DFT results

Calculations on neutral Ru on the La site (Ru_{La}) in tetragonal SrLaRu2Si2 in P4mm, no. 99 (calculated in a cell of 24 atoms) with r²SCAN+SOC yield a density of states within about 0.4 eV of the Fermi level of 0.684 states/eV per atom.

With vdW-DF-C09, we obtain for Sr-site La (La_{Sr}) in monoclinic SrMg11Pt in C2/m, no. 12 (1 out of 4) a density of states within about 0.4 eV of the Fermi level of 0.490 states/eV per atom.

Calculations on tetragonal TiNi4P2 in P42/mnm, no. 136 with r²SCAN+rVV10 yield a density of states within about 0.4 eV of the Fermi level of 0.726 states/eV per atom.

Calculations on Ti-site In (In_{Ti}) in monoclinic HfTiS2Se2 in P2/m, no. 10 (1 out of 4) with LDA yield a density of states within about 0.4 eV of the Fermi level of 0.254 states/eV per atom.

Calculations on monoclinic Zr4PtCu in P2/m, no. 10 with PBEsol yield a density of states within about 0.4 eV of the Fermi level of 0.737 states/eV per atom.

Calculations on monoclinic Sn2Ge5C in Pm, no. 6 with r²SCAN yield a density of states within about 0.4 eV of the Fermi level of 0.136 states/eV per atom.

Calculations on BaNiPdP4 in I-4m2 with PBEsol (remark: doubtful) yield a density of states within about 0.4 eV of the Fermi level of 0.342 states/eV per atom.

Calculations on a neutral vacancy on the Cr sublattice (V_{Cr}) in cubic Nb3Cr in Fm-3m, no. 225 (calculated in a cell of 32 atoms) with LDA yield a density of states within about 0.4 eV of the Fermi level of 1.246 states/eV per atom.

With LDA, we obtain for tetragonal CaAuGa6 in P4/mmm, no. 123 a density of states within about 0.4 eV of the Fermi level of 0.288 states/eV per atom.

With PBEsol, we obtain for tetragonal LaCo2B2 in I4/mmm, no. 139 a density of states within about 0.4 eV of the Fermi level of 0.439 states/eV per atom.

With PBEsol, we obtain for rhombohedral Ti2Nb4Co7 in R3m, no. 160 a density of states within about 0.4 eV of the Fermi level of 1.255 states/eV per atom, a spin polarisation near the Fermi level of -5.40 % and a largest spin moment on one atom of 0.746 μB.

With r²SCAN+rVV10, we obtain for La-site Ca (Ca_{La}) in double perovskite NaLaFeWO6 (1 out of 4) a density of states within about 0.4 eV of the Fermi level of 0.153 states/eV per atom, a spin polarisation near the Fermi level of -100 %, a net spin moment of the cell of 17 μB and a largest spin moment on one atom of 3.745 μB.

Calculations on vanadium-site Ti (Ti_{V}) (site 2 of 3) in rhombohedral V2O3 in R-3, no. 148 (25% Ti doping) with r²SCAN (remark: doubtful: it relaxed to a cell whose proportions differ from the given one's by over 8%) yield a density of states within about 0.4 eV of the Fermi level of 0.398 states/eV per atom, a spin polarisation near the Fermi level of 96.99 %, a net spin moment of the cell of 7 μB and a largest spin moment on one atom of 1.945 μB.

Calculations on neutral Al on the Ge site (Al_{Ge}) in trigonal EuAl2Ge2 in P-3m1, no. 164 (calculated in a cell of 30 atoms) with PBEsol yield a density of states within about 0.4 eV of the Fermi level of 1.405 states/eV per atom, a spin polarisation near the Fermi level of 87.38 %, a net spin moment of the cell of 40.81 μB and a largest spin moment on one atom of 6.710 μB.

With optB88-vdW, we obtain for RuIrNi2Al4 in R-3m a density of states within about 0.4 eV of the Fermi level of 0.470 states/eV per atom.

Calculations on α-NbPd3 with SOGGA11 yield a density of states within about 0.4 eV of the Fermi level of 0.523 states/eV per atom.

With r²SCAN, we obtain for Ga substituting for Sb (site 2 of 3) in Co4AsSb3 in Pmm2 (1 in 12) a density of states within about 0.4 eV of the Fermi level of 0.661 states/eV per atom.

Calculations on La3Rh18Ga2Si10 in C2 (far pair) with BLYP yield a density of states within about 0.4 eV of the Fermi level of 0.388 states/eV per atom.

Calculations on orthorhombic W3ReS4Se4 in Pmm2, no. 25 with TM yield a density of states within about 0.4 eV of the Fermi level of 0.221 states/eV per atom, a spin polarisation near the Fermi level of 5.60 % and a largest spin moment on one atom of 0.267 μB.

With HLE17, we obtain for rhombohedral Pt3Pd5 in R-3m, no. 166 a density of states within about 0.4 eV of the Fermi level of 1.619 states/eV per atom.

With LDA, we obtain for W-site Nb (Nb_{W}) in hexagonal TaWS4 in P-6m2, no. 187 (1 out of 4) a density of states within about 0.4 eV of the Fermi level of 0.468 states/eV per atom.

With mTASK, we obtain for Pb substituting for Al in FeAlSi in I4mm (1 in 9) a density of states within about 0.4 eV of the Fermi level of 0.151 states/eV per atom, a spin polarisation near the Fermi level of 83.32 %, a net spin moment of the cell of 10 μB and a largest spin moment on one atom of 1.713 μB.

With r²SCAN, we obtain for Sb-site Cd (Cd_{Sb}) in tetragonal Zr10AlSnSb4 in I422, no. 97 (25% Cd doping) a density of states within about 0.4 eV of the Fermi level of 0.777 states/eV per atom.

With HISS, we obtain for a neutral vacancy on the Co sublattice (V_{Co}) in hexagonal ScCo2C in P6222, no. 180 (calculated in a cell of 36 atoms) a density of states within about 0.4 eV of the Fermi level of 0.360 states/eV per atom.